According to GGA-PBEsol, a neutral Cs vacancy (14-fold site) in Cs2PtP2 [Cmcm] (30-atom cell) (remark: doubtful) has a net spin moment of the cell of 0.272 μB and a largest spin moment on one atom of 0.041 μB. At the HSE12 level, the (010) surface plane of orthorhombic Mg₃LaY₂Ir₃ [No. 38] (18.8 Å thin film) shows a density of states within about 0.2 eV of the Fermi level of 0.345 states/eV per atom. At the GGA-PBEsol level, the (100) surface plane of tetragonal Na₂TlPO₄ [No. 121] (11.2 Å thin film) shows a surface energy of 0.49 J/m². According to r2SCAN+SOC, trigonal Ni₂In₃ [No. 164] has a density of states within about 0.4 eV of the Fermi level of 0.324 states/eV per atom. According to r2SCAN meta-GGA, the (10-10) surface plane of hexagonal PtAg₅ [No. 189] (12.8 Å thin film) has a mean distance to the nearest neighbour of 2.803 Å, a distance between the film's outermost nuclei of 11.39 Å and a shortest distance between two atoms of 2.782 Å. According to GGA-PBEsol, the (001) surface plane of tetragonal BaIn₄Ge₂ [No. 136] (8.9 Å thin film) has a work function of 3.81 eV. According to r2SCAN+SOC, the (010) surface plane of orthorhombic Mg₂La₃Pt₂AuIn [No. 38] (13.2 Å thin film) has a work function of 2.69 eV. At the r2SCAN meta-GGA level, La3Au3Al5Ga [Cm] shows an energy of formation of -0.68 eV per atom. At the r2SCAN+rVV10 level, monoclinic Sc₃Ni₇P₄ [No. 12] shows a density of states within about 0.4 eV of the Fermi level of 0.574 states/eV per atom. At the r2SCAN+rVV10 level, a Cl_Se center (site 2 of 2) in rhombohedral Pt₃Se₄ [No. 166] (on 1 of 16 sublattice sites) shows a lattice constant a of 3.735 Å, a lattice constant c of 34.84 Å, a mean distance from the doped site to its 3 nearest neighbours of 2.506 Å and a change in volume per atom of 0.261 %. According to HSE06 hybrid DFT, the (100) surface plane of tetragonal Ta₂Si (ditantalum silicide) [No. 140] (12.3 Å thin film) (remark: doubtful: it includes the strain energy of another functional's geometry) has a surface energy of 3.53 J/m². According to AM05, Z-phase NbCrN has a density of states within about 0.4 eV of the Fermi level of 0.392 states/eV per atom. At the r2SCAN meta-GGA level, a La_Ba center in orthorhombic BaCa₂Au₂ [No. 36] (on 1 of 6 sublattice sites) shows a density of states within about 0.4 eV of the Fermi level of 0.702 states/eV per atom. At the DFT-LDA level, tetragonal CaNiSiGe₂ [No. 107] shows a calculated band gap of 0.00 eV. At the r2SCAN+D3(BJ) level, a freestanding sheet of monoclinic In₂Sb₂S₃Te₃ [No. 6] (layer count 1) shows a mean distance to the nearest neighbour of 2.718 Å, a height between the outermost atoms of 7.137 Å, a lattice constant a of 4.023 Å and a lattice constant b of 6.991 Å. According to GGA-PBEsol, the (11-20) surface plane of rhombohedral Au₃Sb₂ [No. 166] (4.0 Å thin film) has a work function of 4.62 eV.